Computed values

According to rev-vdW-DF2, the (0 0 1) face of NaAsS2 in #15 (slab thickness = 8.2 Å) has an electron affinity of 4.03 eV.

According to HSE06, the (11-20) face of HgGe2S2 in #166 (slab thickness = 5.4 Å) has an ionization potential of 5.32 eV.

At the r2SCAN level, the (0 0 1) face of In6Pt4Ba in #121 (slab thickness = 14.9 Å) shows a mean distance to the nearest neighbour of 2.719 Å, a distance between the film's outermost nuclei of 14.10 Å and a shortest distance between two atoms of 2.613 Å.

At the HSE06 level, neutral interstitial I (I_{i}) in CoRb2I4 in #11 (calculated in a cell of 28 atoms) shows a theoretical gap between filled and empty levels of 1.238 eV, a net spin moment of the cell of 11 μB and a largest spin moment on one atom of 2.574 μB.

At the TASK level, a neutral Ca-on-Sn antisite in K2CaSnO4 in P2/m (32-atom cell) shows a theoretical widest gap near the Fermi level of 4.500 eV and a theoretical gap between filled and empty levels of 0.000 eV.

At the PBEsol level, GaNiTa in #157 shows a density of states within about 0.4 eV of the Fermi level of 0.572 states/eV per atom.

At the HSE06 level, an As-for-P substitution (As_{P}) in CuAg2PS4 in #82 (on 1 of 4 sublattice sites) shows a theoretical widest gap near the Fermi level of 1.929 eV and a theoretical gap between filled and empty levels of 1.929 eV.

At the PBEsol level, InTa3B2 in #194 shows a density of states within about 0.4 eV of the Fermi level of 0.294 states/eV per atom.

According to PBEsol, FeTaP in #62 has a volume of 12.4 Å³/atom.

At the HSE06 level, the (11-20) surface of K6AsBi in P-6m2 (8.9 Å film) shows an ionization potential of 2.71 eV.

According to PET-OMat-S (machine-learned potential), NiScGe in #62 has a volume of 15.7 Å³/atom.

According to PET-OMat-S (machine-learned potential), neutral Hf on the Zr site (Hf_{Zr}) (site 2 of 2) in Zr6HfSc in #187 (relative to the pure elements, supercell of 24 atoms) has a formation energy of 0.03 eV.

At the vdW-DF2 level, SnZrS2Te2 in #164 shows a density of states within about 0.4 eV of the Fermi level of 0.486 states/eV per atom.

At the HSE12 level, KFeMo2O8 in P-3m1 shows a magnetic moment of 0.42 μB/atom.

According to vdW-DF-cx, Cr2AlInSe6 in Cm has a magnetic moment of 0.60 μB/atom.

At the optPBE-vdW level, the (1 0 1) face of Cu8CaAs4 in #87 (slab thickness = 7.1 Å) shows a work function of 4.80 eV.

According to PBEsol, Fe4Co3 in I4/mmm has a density of states within about 0.2 eV of the Fermi level of 0.743 states/eV per atom, a spin polarisation near the Fermi level of -58.52 %, a shear modulus (Hill average) of 99.54 GPa, a Young's modulus (Hill average) of 258.8 GPa, an elastic constant C11 of 294.8 GPa and an elastic constant C12 of 181.7 GPa.

According to r2SCAN, the (0 1 0) face of Al5CuPtSr in #44 (slab thickness = 18.2 Å) has a surface energy of 1.31 J/m2.

At the HSE06 level, the (1 0 0) face of NiRh4Ir4 in #139 (slab thickness = 8.0 Å) shows a work function of 4.54 eV.

According to r2SCAN, the (1 0 0) face of InAg2Mg2 in #127 (slab thickness = 11.3 Å) has a surface energy of 0.88 J/m2.

According to SCAN+rVV10, ZrAuAgK2Te4 in #21 has a theoretical band gap of 1.44 eV.

At the r2SCAN+D3(BJ) level, the (0 0 1) face of PtCuSb in #64 (slab thickness = 12.9 Å) (remark: doubtful: it includes the strain energy of another functional's geometry) shows a surface energy of 1.70 J/m2.

According to r2SCAN, Sn3GaCo2 in #42 has a density of 8.837 g/cm³, a mean distance to the nearest neighbour of 2.653 Å, a lattice constant a of 5.299 Å, a lattice constant b of 8.796 Å, a lattice constant c of 8.768 Å and a mean distance from Sn to its 15 nearest neighbours of 3.081 Å.

At the r2SCAN level, a Ni-for-Ge substitution (Ni_{Ge}) in A15 Mo3Ge (12.5% Ni doping) shows a lattice constant a of 4.925 Å, a mean distance from the doped site to its 12 nearest neighbours of 2.724 Å and a change in volume per atom of -0.469 %.